Calculated properties

Cs2ZnTiO4 (I-4); r²SCAN; ε_elec from r2SCAN 3.41
W₂Si₃P₆Se (P3m1); HSE; calculated direct band gap 1.18 eV
Ga₂Li(121) (Imma); r²SCAN; γ_surf 0.75 J/m2
Sn₂InSb (I4̄2d); r²SCAN+rVV10 (remark: only rough, in a semimetal); intermediate-to-maximum principal plasma frequency ratio 0.96
InPtNa₃ (P6̄m2); r²SCAN; formation energy per atom -0.23 eV per atom
chalcopyrite ZnGeSb₂; r²SCANh; cell volume per atom 28.3 A^3/atom
WMg₃N₄ (Pmn2₁); r²SCAN, for one domain at 0 K; absolute value of the piezoelectric charge constant d33 along the c axis 14.4 pC/N
zircon-type VLuO₄ (I4₁/amd); r²SCAN, quasi-harmonic to first order; direction-averaged linear expansion coefficient αL(300 K) computed with the r2SCAN functional 3.8 ×10⁻⁶ K⁻¹; average linear thermal expansion coefficient from 300 to 1000 K calculated with r2SCAN 4.7 ×10⁻⁶ K⁻¹; r2SCAN Grüneisen parameter γ at 300 K 0.69; (∂P/∂T)_V at 300 K (r2SCAN) 1.65 MPa/K; vs measured: linear thermal expansion coefficient = 6.34 10⁻⁶/K (zircon, 298 to 1273 K, average over axes, high-temperature XRD)